DFT results

Q: What does DFT (LDA) give for Tl4GeSnF12 (space group P-3m1) (remark: doubtful)?
A: The direction-averaged hole mass m_h (harmonic mean) is 1.803 m0.

Q: What does DFT-PBE give for trigonal Ga2AlAs3 (space group P3m1) (-2.4% equibiaxial strain in (10-10), other strain components zero)?
A: The mean nearest-neighbour distance is 2.444 angstrom, the shortest Ga nearest-neighbour distance is 2.446 angstrom and the longest center-to-vertex distance in the Ga coordination polyhedron is 2.470 angstrom.

Task: estimate the DFT-PBE result for tetragonal Ba2SnPbO6 (space group P4/mmm).
Answer: calculated band gap E_g 0.00 eV

Q: What does DFT-PBEsol give for hexagonal RuCuAl6 (space group P-6m2) (under 2.5 GPa pressure) (remark: doubtful)?
A: The electronic DOS in a window of about ±0.2 eV centered on the Fermi energy is 0.372 states/eV per atom.